Simulation summary

We ran HSE06 hybrid DFT on NiAg2Al4 (I4mm) and found that its calculated band gap is 0.00 eV.